Simulation summary

Task: estimate the hybrid DFT (HSE06) result for a tungsten substitutional on silicon in zincblende carborundum (neutral, 2 unpaired electrons) (remark: from a small supercell, whose images affect the defect strongly).
Answer: nearest-neighbor W–C distance (4 C atoms) 2.02 Å and W–C bond-stretching stiffness for each of the 4 C atoms closest to W 13.6 eV/Å²